Within r2SCAN+rVV10 with HSE06 band edges, P63/mcm Hf5Al3N(0001) on P63/mmc InSe(0001) (remark: this method failed a lab check: a barrier's change between two metals on one substrate) is found to have a ΦBn of 0.55 eV and a ΦBp of 0.57 eV.
a NiZn contact to AlGaN2(0001) was studied in r2SCAN with HSE06 band edges (remark: this method failed its lab check), where its ΦBn equals 1.62 eV and its ΦBp equals 2.57 eV.
a Zr2InN(0001) [P63/mmc] contact to Ho2O2Se(0001) [P-3m1] was studied in r2SCAN+rVV10 with HSE06 band edges (remark: this method failed a lab check: a barrier's change between two metals on one substrate; 4f levels left out), where its ΦBn equals 0.31 eV and its ΦBp equals 2.66 eV.
a LaPd5 contact to H-terminated diamond(110) was studied in r2SCAN with HSE06 band edges (remark: this method failed its lab check), where its ΦBn equals 4.49 eV and its ΦBp equals 0.81 eV.
a HfOs contact to β-Ga2O3(001) was studied in r2SCAN with HSE06 band edges (remark: this method failed its lab check), where its ΦBn equals 0.37 eV and its ΦBp equals 3.82 eV.
amorphous Dy0.9Si0.1O1.55 on SiGe was studied in r2SCAN with hybrid band edges (remark: a learned potential made the glass; this method failed its lab check; 4f levels left out), where its electron tunneling barrier equals 1.924 eV and its hole tunneling barrier equals 2.821 eV.
Within r2SCAN+rVV10 with HSE06 band edges, the zinc(0001)–1L MoSi2N4 interface (remark: this method failed a lab check: a barrier's change between two contacts, against spectra) is found to have a ΦBn of 0.34 eV and a ΦBp of 2.037 eV.
the amorphous Zn0.7Zr0.3O1.3/silicon interface was studied in r2SCAN with hybrid band edges (remark: a learned potential made the glass; this method failed its lab check), where its electron tunneling barrier equals 0.128 eV and its hole tunneling barrier equals 2.956 eV.
a ZrNi3 contact to 4H-SiC(000-1) was studied in r2SCAN with HSE06 band edges (remark: this method failed its lab check), where its ΦBn equals 1.51 eV and its ΦBp equals 1.63 eV.
a niobium nitride (100) [Fm-3m] contact to magnesium telluride (10-10) [P63mc] was studied in r2SCAN+rVV10 with HSE06 band edges (remark: this method failed a lab check: a barrier's change between two metals on one substrate), where its ΦBn equals 1.14 eV and its ΦBp equals 1.97 eV.
Within r2SCAN with HSE06 band edges, a Ca5Ge3 contact to diamond(001) (remark: this method failed its lab check) is found to have a ΦBn of 4.17 eV and a ΦBp of 1.13 eV.
Ni2B on β-Ga2O3(001) was studied in r2SCAN with HSE06 band edges (remark: this method failed its lab check), where its ΦBn equals 0.64 eV and its ΦBp equals 3.55 eV.
Within r2SCAN+rVV10 with HSE06 band edges, tin(100)/alumina(0001) (corundum type) is found to have a ΦBn of 4.75 eV.
Within r2SCAN with HSE06 band edges, an yttrium antimonide contact to gallium nitride (000-1) (remark: this method failed its lab check) is found to have a ΦBn of 0.38 eV and a ΦBp of 2.77 eV.
Pm-3m ScAl3(110) on Fm-3m CaO(100) was studied in r2SCAN+rVV10 with HSE06 band edges (remark: this method failed a lab check: a barrier's change between two metals on one substrate), where its ΦBn equals 1.40 eV and its ΦBp equals 3.91 eV.
Within r2SCAN with HSE06 band edges, TaIr on AlAs(001) (remark: this method failed its lab check) is found to have a ΦBn of 0.64 eV and a ΦBp of 1.35 eV.
Within r2SCAN with HSE06 band edges, a TiAl2 contact to boron arsenide (001) (remark: this method failed its lab check) is found to have a ΦBn of 0.88 eV and a ΦBp of 0.89 eV.
a Pd5In3 contact to gallium antimonide (001) was studied in r2SCAN with HSE06 band edges (remark: this method failed its lab check), where its ΦBn equals 0.31 eV and its ΦBp equals 0.22 eV.
Within r2SCAN with HSE06 band edges, a ZrPt3 contact to aluminum phosphide (001) (remark: this method failed its lab check) is found to have a ΦBn of 0.83 eV and a ΦBp of 1.43 eV.
Within r2SCAN+rVV10 with HSE06 band edges, Pbcn Mo2C(101) on Pnma BaH2(001) (remark: this method failed a lab check: a barrier's change between two metals on one substrate) is found to have a ΦBn of 0.66 eV and a ΦBp of 3.22 eV.
the amorphous Hf0.3Si0.7O2/indium antimonide interface was studied in r2SCAN with hybrid band edges (remark: a learned potential made the glass; this method failed its lab check), where its electron tunneling barrier equals 4.576 eV and its hole tunneling barrier equals 3.854 eV.
ZrN on Si(110) was studied in r2SCAN with HSE06 band edges (remark: this method failed its lab check), where its ΦBn equals 0.52 eV and its ΦBp equals 0.60 eV.
Within r2SCAN+rVV10 with HSE06 band edges, a titanium silicon carbide (0001) [P63/mmc] contact to Ga2AsP(100) [P-4m2] [zincblende (110)] (remark: this method failed a lab check: a barrier's change between two metals on one substrate) is found to have a ΦBn of 0.79 eV and a ΦBp of 0.97 eV.
a molybdenum disilicide (001) [I4/mmm] contact to germanium telluride (100) [Fm-3m] was studied in r2SCAN+rVV10 with HSE06 band edges (remark: this method failed a lab check: a barrier's change between two metals on one substrate), where its ΦBn equals 0.38 eV and its ΦBp equals -0.10 eV.
Within r2SCAN with HSE06 band edges, a titanium diboride contact to boron phosphide (001) (remark: this method failed a lab check: a barrier's change between two contacts on one III–V crystal; this method failed a lab check: a barrier's change between two nitrides or other such compounds on Si or Ge) is found to have a ΦBn of 0.92 eV and a ΦBp of 1.03 eV.
an IrGe(001) [Pnma] contact to gadolinium niobate (010) [C2/c] was studied in r2SCAN+rVV10 with HSE06 band edges (remark: this method failed a lab check: a barrier's change between two metals on one substrate; 4f levels left out), where its ΦBn equals 0.90 eV and its ΦBp equals 4.29 eV.
Within r2SCAN+rVV10 with HSE06 band edges, an erbium(10-10) [P63/mmc] contact to magnesium indium sulfide (100) [Fd-3m] (remark: this method failed a lab check: a barrier's change between two metals on one substrate; 4f levels left out) is found to have a ΦBn of 0.11 eV and a ΦBp of 2.62 eV.
Within r2SCAN+rVV10 with HSE06 band edges, Cu3Au(111) on Al2O3(0001) (corundum structure) is found to have a ΦBn of 4.91 eV.
a platinum digermanide contact to cadmium sulfide (10-10) was studied in r2SCAN with HSE06 band edges (remark: this method failed a lab check: a barrier's change between two contacts on one III–V crystal; this method failed a lab check: a barrier's change between two nitrides or other such compounds on Si or Ge), where its ΦBn equals 0.39 eV and its ΦBp equals 1.77 eV.
a lanthanum monogermanide contact to gallium arsenide (110) was studied in r2SCAN with HSE06 band edges (remark: this method failed its lab check), where its ΦBn equals 0.56 eV and its ΦBp equals 0.67 eV.
Within r2SCAN+rVV10 with HSE06 band edges, antimony(0001)/orthorhombic perovskite-structured lanthanum scandate (001) is found to have a ΦBn of 3.47 eV.
molybdenum(110)/rutile-structured tin dioxide (100) was studied in r2SCAN+rVV10 with HSE06 band edges (remark: the interface didn't stay intact), where its ΦBn equals -0.64 eV.